Calculated properties

Sc2NSe in R-3m
functional: r2SCAN
bulk modulus: 134 GPa

La3Pd2Ag4 in C2/m, #12
functional: r2SCAN
permittivity at 633 nm (ε1): -3.9
permittivity at 633 nm (ε2): 11

HfZr2Rh2CuAl3 in Amm2
functional: r2SCAN
electrons per atom (filled shells, Cu 3d): 9.7
band centre from the Fermi level (filled shells, Cu 3d): -4.10 eV
electrons per atom (filled shells, Al 3p): 2.4
band centre from the Fermi level (filled shells, Al 3p): -3.05 eV

K2CaTa2O7 in I4/mmm
functional: r2SCAN
cohesive energy with spin-orbit coupling: 6.19 eV/atom

KAcTe2 in P63/mmc, #194
functional: r2SCAN+rVV10
field gradient Vzz (K): -0.76 ×10²¹ V/m²
field gradient's asymmetry (K): 0.00
quadrupole coupling size (K): 1.11 MHz
highest NQR line (K): 0.557 MHz
field gradient Vzz (Ac): 3.69 ×10²¹ V/m²
field gradient's asymmetry (Ac): 0.00

Cs2Pt3Po4 in Fmmm, #69
functional: r2SCAN+rVV10
volume: 34.8 Å³/atom

Mg6Pd5Bi in Immm, #71
functional: r2SCAN
permittivity at 633 nm (ε1): -13
permittivity at 633 nm (ε2): 15

Sc8MgNi2 in C2/m
functional: r2SCAN
energy of formation: -0.16 eV/atom

Ag3Mn(IO3)6 in P-1, #2
functional: r2SCAN
electron mass (along [10−1]): 1.3 m_e
electron mass (at 21° from [1−11]): 17 m_e

NbCoRuSn in F-43m, #216
functional: r2SCAN
sizes of spin moments (with spin-orbit coupling, Co): 1.69 μB
sizes of spin moments (with spin-orbit coupling, Ru): 0.26 μB
net spin moment (with spin-orbit coupling): 2.00 μB per formula unit

C22H24CoN4O8 in P-1, #2
functional: r2SCAN+rVV10
field gradient Vzz (Co): 11.5 ×10²¹ V/m²
field gradient's asymmetry (Co): 0.26
quadrupole coupling size (Co): 117 MHz
highest NQR line (Co): 24.9 MHz

Cs2MgSiS4 in Fddd, #70
functional: r2SCAN+rVV10
mean electron mass: 0.36 m_e